DFT results

Calculations on NiIr3B3 in R-3 with r2SCAN+rVV10 yield a bulk modulus of 265 GPa. Calculations on HfLuN$_{2}$ in R$\bar{3}$m, No. 166 with r2SCAN meta-GGA yield a shear modulus of 179 GPa and a Young's modulus of 429 GPa. With r2SCAN+rVV10, we obtain for AgZn2Al in R-3m a volume of 15 Å³ per atom. With r2SCAN meta-GGA, we obtain for K2Cd2O3 in P21/c an electronic permittivity by r2SCAN of 4.18. With r2SCAN meta-GGA, we obtain for Fe$_{4}$InMn in P$\bar{1}$, No. 2 a density of 7.90 g/cm³, an energy above competing phases of 100 meV/atom, a cohesive energy of 3.96 eV/atom and a states at Fermi level of 0.49 per eV per atom. With r2SCAN+rVV10, we obtain for Sc4GeTe3 in Pm-3m a net magnetic moment of 0.0 μB per atom. Calculations on Eu$_{3}$HgO in Pm$\bar{3}$m, No. 221 with r2SCAN meta-GGA yield a largest atomic moment of 6.71 μB, a magnetisation of 2.10 T, a size of the spin polarisation at Fermi level of 59 % and a lead of parallel spins over the best other order of 28 meV per magnetic atom. Calculations on a (100)-oriented surface of rock-salt SSc with DFT (PBEsol) yield a surface energy of 0.6 J/m². With r2SCAN meta-GGA, we obtain for Mg$_{2}$PtSi$_{2}$ in C2/m, No. 12 a shear modulus of 39 GPa and a Young's modulus of 103 GPa. With r2SCAN meta-GGA, we obtain for hydrogen in an interstitial position in GeInLa$_{3}$ in Fmm2, No. 42 a binding energy of one added H atom of 0.59 eV, a volume that one added H atom takes up of 2.5 Å³ and a change of the cell's net moment with one H atom added of -0.01 μB. With r2SCAN+rVV10, we obtain for SnTe$_{4}$Tl$_{2}$Zn in I$\bar{4}$2m, No. 121 a net magnetic moment of 0.0 μB per atom. Calculations on BiNdO$_{6}$Sr$_{2}$ in P2$_{1}$/c, No. 14 with r2SCAN meta-GGA (remark: 4f moments left out) yield a net magnetic moment of 0.0 μB per atom. With r2SCAN meta-GGA, we obtain for Al$_{5}$Rh$_{3}$ in Cmmm, No. 65 an energy of the cheapest swap of two unlike atoms of 0.91 eV. Calculations on Ho2C2Se in C2/c with r2SCAN meta-GGA yield a formation energy of -1.1 eV per atom. Calculations on AgLu$_{2}$Ni in Fm$\bar{3}$m, No. 225 with r2SCAN meta-GGA yield a net magnetic moment of 0.0 μB per atom. Calculations on a (10$\bar{1}$4)-oriented surface of Mn$_{3}$Si$_{2}$V$_{3}$ in R32, No. 155 (no spin) with r2SCAN meta-GGA yield a work function of 4.3 eV. With r2SCAN meta-GGA, we obtain for alpha-O$_{8}$Pb$_{3}$V$_{2}$ in C2, No. 5 a density of 7.11 g/cm³, an energy above competing phases of -4 meV/atom and a cohesive energy of 5.19 eV/atom. Calculations on a germanium-on-silicon substitution in sinoite (N$_{2}$OSi$_{2}$) with the study of a defect (r2SCAN, against HSE06's band edges, with one trapped carrier's self-interaction removed) yield a defect's formation energy in mid-gap, under the growth that favours it of 1.48 eV. With r2SCAN meta-GGA, we obtain for the (100) surface of KLiO in Cmce an ionization potential of 1.8 eV. Calculations on As$_{23}$Ir$_{8}$Si in Pm, No. 6 with r2SCAN meta-GGA yield a bulk modulus of 144 GPa. Calculations on a (111)-oriented surface of BePu$_{2}$Si$_{3}$ in Fmmm, No. 69 with r2SCAN meta-GGA yield an adsorption energy of whole H2 in r2SCAN of -0.18 eV. With an optimally tuned hybrid (PBE-based, with a spin-orbit correction), we obtain for AsO$_{4}$Tl$_{3}$ in P6$_{3}$, No. 173 a calculated excess of the least direct gap over the band gap, by the optimally tuned hybrid of 0.21 eV. With r2SCAN meta-GGA, we obtain for a (010)-oriented surface of Ge$_{2}$KPt in Cmcm, No. 63 a surface energy of 0.3 J/m². With r2SCAN meta-GGA, we obtain for MoNZr in P4/nmm, No. 129 a volume of 13 Å³ per atom. With r2SCAN+D4, we obtain for OSb$_{2}$Se$_{2}$ in P4/nmm, No. 129 (remark: without spin-orbit coupling) a calculated band gap of 0.0 eV. With the study of a defect (r2SCAN, against HSE06's band edges), we obtain for Pb on Se's site in chalcopyrite CuBSe2 in I-42d a defect's formation energy in mid-gap, under the growth that favours it of 3.91 eV. Calculations on the (110) surface of HfNi4Au in F-43m (no spin) with r2SCAN meta-GGA yield a work function of 4.3 eV. With r2SCAN+rVV10, we obtain for orthorhombic Rb2MoSe4 in Pnma a shear modulus of 10 GPa and a Young's modulus of 24 GPa. With r2SCAN meta-GGA, we obtain for a (001)-oriented surface of Hf$_{2}$N$_{4}$Zr in Cmcm, No. 63 (remark: may be polar) a surface energy of 1.9 J/m². With r2SCAN+rVV10, we obtain for Bi24ReTe23Se24 in P1 a volume of 32 Å³ per atom. With band alignment in G0W0 (on r2SCAN's bands), we obtain for the (10-1) surface of Li5AlSi2O8 in C2 an ionisation energy by G0W0 at the most stable face of 9.30 eV and an electron affinity by G0W0 of 0.88 eV. Calculations on CaHo$_{2}$Se$_{2}$Te$_{2}$ in P2/m, No. 10 with HSE06 hybrid DFT (remark: 4f levels left out) yield a calculated band gap of 1.1 eV.